Simulation summary

At the PW91 level, RuNi3GeSi3 [Pm, #6] (remark: doubtful: it includes the strain energy of another functional's geometry) shows a ΔH_f of -0.46 eV per atom.
At the AM05 level, K [Im-3m] (at 4 GPa) shows a calculated band-gap energy of 0.00 eV. When K (bcc, Im-3m) at ambient pressure is measured, the band gap is 0 eV (a metal, no gap).
At the DFT-PBEsol level, wurtzite SiGe [P63mc] (+2.4% biaxial strain in the (10-10) plane) shows a unit cell dimension c of 6.618 Å, a crystal density of 3.761 g/cm3, an average nearest-neighbor distance of 2.411 Å, a distance from silicon to the closest atom in its first coordination shell of 2.411 Å, a longest center-to-vertex distance in the Si coordination polyhedron of 2.464 Å and an ε_⊥ (normal to the (10-10) plane) of -1.032 %.
At the DFT-PBEsol level, TaNbCN [Pm] (+1.5% uniaxial strain along [100]) shows an electronic density of states near the Fermi level (within about 0.2 eV) of 0.586 states/eV per atom, a total energy per atom referenced to zero strain of 0.986 meV atom⁻¹ and a uniaxial stress σ (positive in tension) of 1.491 GPa.
At the DFT-PBEsol level, a 2D slab of CaH2O2 (under an in-plane biaxial strain of +1.5%) (remark: without LO-TO splitting) shows a highest phonon wavenumber at q = 0 (without LO–TO splitting) of 3775 cm-1.
According to DFT-PBEsol, SnPtTe4 [P2/m, #10] (ε_[010] = -1.2%, uniaxial) has an atomic volume of 26.9 Å^3/atom.
According to AM05, SrCo2ZrO6 [P4/mmm, #123] (external pressure of 12 GPa) (remark: doubtful) has an electronic density of states near the Fermi level (within about 0.2 eV) of 0.456 states/eV per atom.
At the DFT-r2SCAN level, ordered PtPdGe0.5Si1.5 [Pm, #6] shows a cell parameter a of 5.633 Å, a b-axis lattice constant of 3.579 Å, a unit cell dimension c of 6.075 Å, a crystal density of 10.30 g/cm3, an average nearest-neighbor distance of 2.438 Å and a β (conventional cell) of 90.09 deg.